DFT results

Q: What does r2SCAN+rVV10 give for BaPdCl6 (C2/c)?
A: The energy separation ΔE to the next valence band is 0.00 eV.

Q: What does r²SCAN give for hexagonal PtNi6V (P-6m2)?
A: The σ_abs/V for a small spherical nanoparticle in water at λ = 400–700 nm is 11 μm²/μm³ and the σ_abs/V for a small spherical nanoparticle in water at λ = 700–1350 nm is 3.2 μm²/μm³.

Task: estimate the r2SCAN+U result for cubic NpCeRb2O6 (Fm-3m).
Answer: magnetic moment per atom 0.00 μB/atom

Q: What does r²SCAN give for Zr2GaSb3 (P-4m2)?
A: The Sb 5s-band center vs. EF (occupied states) is -9.36 eV, the number of electrons in occupied 5p states per Sb atom is 3.4 and the Sb 5p-band center vs. EF (occupied states) is -2.80 eV.

Task: estimate the r2SCAN+rVV10 result for Sr3Cu (Cmcm).
Answer: mean Bader charge on strontium atoms 0.76 e and mean Bader charge on copper atoms -2.29 e

Q: What does r²SCAN give for trigonal Ga2K2Sb2O7 (P-3m1)?
A: The ΔEf is -1.85 eV atom⁻¹.

Task: estimate the r²SCAN result for Sc5SiS4 (I4/m).
Answer: Im ε_inter at ħω = 0.5 eV 19, Im ε_inter at ħω = 0.75 eV 6.6, Im ε_inter at ħω = 1 eV 3.4, Im ε_inter at ħω = 1.25 eV 2.2, Im ε_inter at ħω = 1.5 eV 2.5 and Im ε_inter at ħω = 2 eV 5.8

Q: What does r²SCAN give for orthorhombic In3RuMgLa (Pmma)?
A: The bulk modulus is 70 GPa.

Task: estimate the r2SCAN+rVV10 result for Y2InSe (R-3m).
Answer: number of electrons in occupied 4d states per Y atom 2.1, Y 4d-band center vs. EF (occupied states) -2.67 eV, number of electrons in occupied 5s states per In atom 1.2, In 5s-band center vs. EF (occupied states) -5.48 eV, number of electrons in occupied 5p states per In atom 2.3 and In 5p-band center vs. EF (occupied states) -1.63 eV

Q: What does r²SCAN give for NaSb2F7·H2O (P21/c)?
A: The ΔEf is -2.26 eV atom⁻¹.

Task: estimate the r²SCAN result for Sc2FeRu4RhB2 (P4/mbm).
Answer: principal EFG component Vzz at the Ru site 3.70 ×10²¹ V/m², ηQ(Ru) 0.14, absolute value of eQV_zz/h at the ruthenium nucleus 41.1 MHz, highest-frequency Ru NQR line 12.3 MHz, principal EFG component Vzz at the Rh site -10.5 ×10²¹ V/m² and ηQ(Rh) 0.31

Task: estimate the r2SCAN+rVV10 result for monoclinic ordered BaSb0.5As0.5 (Cm).
Answer: interband absorption edge 0.50 eV, percentage of solar radiation absorbed by an opaque slab 67 %, T_lum (film thickness 10 nm) 45 %, width of the photon-energy range with hyperbolic dispersion 0.00 eV and ⟨ε2^inter⟩ (800–2500 nm) 3.7